First-principles data

According to MACE-MPA-0 (machine-learned potential), tetragonal Pt₂ZrLi in P4/mmm (remark: without LO-TO splitting) has a highest Γ-point phonon frequency of 441 1/cm. According to PET-OMat-S (machine-learned potential), tetragonal MoSnNa₂N₄ in I4̄ (remark: without LO-TO splitting) has a highest Γ-point phonon frequency of 892 1/cm. At the PET-OMat-S (machine-learned potential) level, Mo4SiC2P in P-6m2 (remark: without LO-TO splitting) shows a highest Γ-point phonon frequency of 567 1/cm. At the PET-OMAD-S (machine-learned potential) level, monoclinic In₇P₆Sb in Cm (remark: without LO-TO splitting) shows a highest Γ-point phonon frequency of 330 1/cm. At the PET-OMat-S (machine-learned potential) level, tetragonal Zn₂Ni₉Fe in P4/mmm (remark: without LO-TO splitting) shows a highest Γ-point phonon frequency of 282 1/cm. According to SevenNet-l3i5 (machine-learned potential), tetragonal NiPtCoRu₃ in P4mm (remark: without LO-TO splitting) has a highest Γ-point phonon frequency of 253 1/cm. According to WC, tetragonal Al₂CuRu in P4/mmm (remark: without LO-TO splitting) has a highest Γ-point phonon frequency of 416 1/cm. At the PET-MAD-S 1.6 (machine-learned potential) level, orthorhombic ordered PbSn₂Zn₀.₅Cd₀.₅Te₄ in Fmmm (remark: without LO-TO splitting) shows a highest Γ-point phonon frequency of 118 1/cm. According to HSE06 hybrid DFT, tetragonal NiAg₂W₃ in P4/mmm (remark: without LO-TO splitting) has a highest Γ-point phonon frequency of 202 1/cm. At the r²SCAN+rVV10 level, triclinic MnC₁₈N₅H₁₆O₄ in P1̄ (uniaxially strained by +4.5% along [001]) (remark: without LO-TO splitting) shows a highest Γ-point phonon frequency of 3189 1/cm. At the Stillinger-Weber (force field) level, rhombohedral ordered Hg₀.₂Zn₀.₈S₀.₄Se₀.₆ in R3m (remark: without LO-TO splitting) shows a highest Γ-point phonon frequency of 450 1/cm. At the rVV10 level, C8H18N2O4 in C2/m (at 3 GPa) (remark: without LO-TO splitting) shows a highest Γ-point phonon frequency of 3085 1/cm.